non-crystalline Al₂O₃ carrying 7.2 OH per nm² of surface, I atom (bonded to Hf; one of 3 alike) of intact adsorbed HfI4, coverage 0.90 × 10¹⁴ cm⁻²
functional: r2SCAN+rVV10
remark: one small patch, and a learned potential made the glass; the surface is metastable, as it has a lower form; a bond of the surface opens
length of the I–Hf bond: 2.80 Å
vertical distance above the highest heavy atom of the adsorbate-free surface: 2.9 Å

HfZrO4 (Pc), vacancy of Hf, polar orthorhombic phase, Hf and Zr in alternate (001) planes, charge -4
functional: r²SCAN
remark: such values missed their lab check
ΔEB(O 1s) w.r.t. perfect bulk (initial-state approx., 1 atom, 2.2 Å from defect center): -1.23 eV
oxygen 1s initial-state core-level shift (CLS) in binding energy with respect to the pristine crystal, for the one atom with the lower value among 2 inequivalent types 2.3 Å from the center of the defect: -1.23 eV
O 1s BE shift vs. defect-free bulk in the initial-state approximation (single atom 2.3 Å from the defect centre, higher-valued of 2 environments at this distance): -1.10 eV
oxygen 1s initial-state core-level shift (CLS) in binding energy with respect to the pristine crystal, for the one atom with the lower value among 2 inequivalent types 2.4 Å from the center of the defect: -1.23 eV
O 1s BE shift vs. defect-free bulk in the initial-state approximation (single atom 2.4 Å from the defect centre, higher-valued of 2 environments at this distance): -1.14 eV
initial-state contribution to the O 1s XPS binding-energy shift from the pristine crystal, averaged over 2 atoms 2.5 Å from the defect centre: -1.05 eV

Si at the Σ7(321)[1̄11] symmetric tilt GB in fcc Ir, occupying Ir lattice sites, 1.21 solutes per nm²
functional: PBEsol + SOC + Landauer transport
remark: the same calculation in r2SCAN missed its lab check on pure metals' clean boundaries; may not be converged
solute-induced increase in specific grain boundary resistance: -0.036 fΩ m²
ASR (area-specific resistance): 0.707 fΩ m²
mean electron reflection probability: 57.5 %
Landauer conductance per unit area: 0.8130 ×10¹⁵ S/m²

an O vacancy with added H near the interface of amorphous Al2O3 on amorphous InGaZn4O7, 2.2 Å into the amorphous InGaZn4O7 from interface 1
functional: r²SCAN
remark: one site in one model; the passivant doesn't stay bonded at the defect; its depth differs with its charge; this method missed its lab check
equilibrium O-H bond length, charge state +3: 0.969 Å
harmonic wavenumber of the O-H stretching vibration for charge state +3: 3673 cm⁻¹
anharmonic oxygen-hydrogen stretching wavenumber, charge +3: 3470 cm⁻¹
harmonic O–deuterium stretch wavenumber, q = +3: 2674 cm⁻¹
anharmonic O–D stretching-mode wavenumber (q = +3): 2566 cm⁻¹

TiSi₂ (Fddd), C atoms randomly occupying interstitial sites, 2.9 for every 100 atomic sites of the perfect crystal
functional: PBEsol
typical nearest-neighbor distance d(C–C): 4.56 Å
typical separation of C from its nearest Ti neighbour: 2.45 Å
typical separation of C from its nearest Si neighbour: 1.91 Å
typical nearest-neighbor distance d(Ti–Ti): 3.15 Å
typical separation of Ti from its nearest Si neighbour: 2.54 Å
typical nearest-neighbor distance d(Si–Si): 2.51 Å

TiN(001)/m-HfO₂(010)/TiN(001) stack with 7.5 extra O atoms per nm², added Si atom (bonded to 5 O at 1.71 to 1.78 Å; 3.4 Å into the monoclinic HfO2(010) from the electrode's outer plane) at Si on Hf's site (3.4 Å into the monoclinic HfO2(010) from the electrode's outer plane) in a stack
functional: r²SCAN
remark: one small model of the interface
Bader atomic charge QB(Si) in the electronic ground state: 3.31 e
occupancy gain of the atom carrying the core hole (states within about ±1 eV of EF): 0.01

amorphous InGaZnO₄, In atom (bonded to 6 O; 2.60 Å from the defect) at interstitial H (charge +1; as a hydroxyl; nearest metals Zn at 2.3 Å, Zn at 2.3 Å, Zn at 2.5 Å, In at 2.6 Å and Ga at 2.9 Å)
functional: LAK on r2SCAN geometries
remark: such values missed their lab check, which had only other elements; a learned potential made the glass
quadrupole coupling constant C_Q of ¹¹⁵In: 235 MHz

amorphous In-Ga-Zn oxide (In:Ga:Zn = 1:1:2), O atom (bonded to 3 In; 3.54 Å from the defect) at an O vacancy holding one H (charge -1; as H on metal; the missing O was bonded to 3 In and 1 Zn; nearest metals Zn at 1.9 Å, In at 2.2 Å, In at 2.6 Å, In at 3.1 Å and Zn at 3.7 Å)
functional: HSE06 on r2SCAN geometries
remark: such values missed their lab check; a learned potential made the glass; metals trap two of the electrons, and in HSE06 such forms are almost never as stable as charge +1; includes a lasting rearrangement of the glass
nuclear quadrupole coupling constant C_Q of ¹⁷O: 3.99 MHz

amorphous In-Ga-Zn-O (In:Ga:Zn = 1:2:1), O atom (bonded to 2 In, 1 Ga and 1 Zn; 2.76 Å from the defect) at interstitial H (charge -1; as H on metal; nearest metals Zn at 1.7 Å, Ga at 1.9 Å, Zn at 2.6 Å, Ga at 2.9 Å and In at 3.0 Å)
functional: r²SCAN
remark: such values missed their lab check; a learned potential made the glass; usually not the lowest form at this charge; includes a lasting rearrangement of the glass
nuclear quadrupole coupling constant C_Q of ¹⁷O: -2.12 MHz
EFG asymmetry parameter η: 0.76

the gas-phase reaction Ag(dmp) → Ag + dmp, dmp: 3-dimethylaminopropyl
functional: CCSD(T)//PBE0-D3(BJ)
remark: not checked against measurements
ΔH_diss(298 K) of the bond: 187.0 kJ/mol

free-standing slab model of the anatase (I41/amd) TiO₂ (100) surface containing 8 cation layers, ε∥ = -2% (biaxial), no surface passivation
functional: r2SCAN+rVV10
remark: not checked against measurements
E_surf (mean of both faces, relative to the equally strained crystal): 0.9 J/m²
abs(E_vac(top face) − E_vac(bottom face)): 0.00 eV

gas-phase dissociative ionization e⁻ + cod → C8H11 (SMILES [CH]1/C=C\CC/C=C\C1) + H⁺ + 2 e⁻, parent molecule: 1,5-cyclooctadiene
functional: PBE0-D3(BJ)//ωB97X-D3(BJ)
thermodynamic threshold energy at 0 K: 17.04 eV